intergranular diffusion of Fe along the Σ5 (310)[001] symmetrical tilt boundary in fcc Cu | RPBE (remark: the same calculation in r2SCAN missed its lab check) | relative energy of substitutional Fe, referenced to the most stable Fe state there 0.00 eV | E(Fe_Cu + V_Cu pair) − E(most stable Fe state there) 0.58 eV | energy difference between the Fe interstitial or interstitialcy and the most stable state of Fe there 0.28 eV
isolated Mo⁰–I⁰ atom pair, lowest electronic state found, relative to the separate atoms | scalar-relativistic CCSD(T) (remark: not checked against measurements) | interaction energy at a separation of 0.35 Å 8587.2 eV | interaction energy at a separation of 0.4 Å 5909.6 eV | interaction energy at a separation of 0.45 Å 4257.3 eV | interaction energy at a separation of 0.5 Å 3170.3 eV | interaction energy at a separation of 0.6 Å 1824.8 eV | interaction energy at a separation of 0.7 Å 1057.7 eV
low-density amorphous structure of InGaZnO4 at 5.53 grams per cubic centimetre, In atom (with a share of the trapped electrons; neighbours O at 2.10, 2.15, 2.18, 2.47 and 2.50 Å; nearest metal Zn at 2.94 Å; 4.96 Å from the defect) at interstitial H (charge -1; as a hydroxyl; nearest metals Zn at 2.5 Å, Ga at 2.6 Å, In at 2.7 Å, Zn at 2.8 Å and Ga at 3.0 Å) | r²SCAN ΔSCF (remark: not checked against measurements; a learned potential made the glass; the structure isn't a minimum in HSE06; metals trap two of the electrons, and in HSE06 such forms are almost never as stable as charge +1; includes a lasting rearrangement of the glass; without the cell's charged background, about 0.2 eV higher per unit of positive charge) | In 3d XPS binding energy shift vs. the mean over In atoms in the defect-free film -0.03 eV
bare Ru(0001) surface, dicarbonyl(cyclopentadienyl)cobalt adsorbed on a full inhibitor layer of aniline (bound by aniline → C6H6N* + ½ H2; 1.9 per nm²), less one molecule per cell,, 1.57 nm² cell | optB88-vdW//r²SCAN+rVV10 (remark: not checked against measurements) | E_ads of the molecule (negative = bound) -3.30 eV
baddeleyite-type HfO2, interstitial Co atom (Co(i)), net spin 2 μB at charge +1 and 1 μB at charge 0, in a metastable form at charge 0 | HISS (remark: this method missed its lab check) | trap level E_t − E_v (+1/0) 5.61 eV | donor ionization energy (+1/0) 0.96 eV
N penetration into W(110), the most weakly bound atom of an adsorbed layer of 5.3 N atoms/nm² (3 per cell), with the others left on the surface, from its most stable site up to 2.15 Å deep to that 2.15 to 4.3 Å deep | r²SCAN+rVV10 on rescaled rev-vdW-DF2 geometries (remark: not checked against measurements) | overall energy barrier without zero-point correction 2.31 eV
one Ru atom on free-standing graphene with a divacancy | HSE06+rVV10 on r²SCAN+rVV10 geometries (remark: the same calculation in r2SCAN+rVV10 missed its lab check) | E_bind at the most favourable binding site, free-atom reference, positive when bound 7.45 eV | transition-state energy for penetration relative to the free atom -6.09 eV | energy of the lowest-energy site referenced to the adatom on the pristine sheet -6.09 eV | E_TS for penetration vs. adatom on the pristine sheet -4.73 eV
am-Al2O3 with a surface OH concentration of 7.2 per nm², C atom (in a molecule with no bond to the surface; bonded to 3 H and Si; C-Si 1.84 Å) of intact adsorbed SiMe3Cl, coverage 0.90 per nm² | PBEsol ΔSCF on r²SCAN+rVV10 geometries (remark: not checked against measurements; one small patch, and a learned potential made the glass; the surface is metastable, as it has a lower form; at best metastable, as a reacted form is lower) | core-level shift (CLS) of C 1s relative to the C atom with 3 H and one Si as nearest neighbors in the free Me3SiCl molecule -1.67 eV
wurtzite GaN (P63mc), Hg on Ga's site, in its lowest form at each charge | DD-r²SCAN (remark: not checked against measurements) | V_rel (q = 0) 10.0 Å3 | strain derivative of the formation energy in charge state 0 under tensile biaxial strain in the (001) plane -165 meV/% | strain sensitivity of the defect formation energy under [100] uniaxial tensile stress, signed minimum over orientations (q = 0) -85 meV/% | maximum ∂E_form/∂ε over orientations, uniaxial tension along [100] with lateral relaxation, charge state 0 -41 meV/%
alpha-quartz SiO2, interstitial C atom (C(i)), charge -2, atom: O with 1 C at 1.45 Å and 1 Si at 1.72 Å, part of the defect | PBEsol ΔSCF on r²SCAN geometries (remark: such values missed their lab check) | O 1s BE shift vs. pristine crystal -3.98 eV
the reaction RuH(PF3)* → RuH* + PF3* on Ru/Si-terminated CsCl-type RuSi(110) | harmonic transition-state theory on optB88-vdW//rev-vdW-DF2 (remark: the same calculation in rev-vdW-DF2 missed its lab check on barriers) | log10 k_fwd (s⁻¹) at 200 °C 1.0 | log10 k_fwd (s⁻¹) at 300 °C 3.0 | log10 k_fwd (s⁻¹) at 400 °C 4.4 | log10(k_rev/s⁻¹) at 300 °C, per site at unit coverages 6.1
bare (001) face of TiSi2 in the C54 structure (Strukturbericht notation), reaction EtOH → OEt* + H* (by O-H scission; EtOH = ethanol), 1.57 nm² cell, gas at 10 Pa | transition-state theory on rev-vdW-DF2//r²SCAN+rVV10 (remark: this method missed its lab check on sticking probabilities; assumes that the H is carried off; other bonds change too; the slab has a lower form) | base-10 logarithm of the per-site net rate in s⁻¹ at 150 °C, assuming no competing reactions 4.6 | base-10 logarithm of the per-site net rate in s⁻¹ at 250 °C, assuming no competing reactions 4.5 | base-10 logarithm of the per-site net rate in s⁻¹ at 350 °C, assuming no competing reactions 4.5 | base-10 logarithm of the per-site net rate in s⁻¹ at 450 °C, assuming no competing reactions 4.5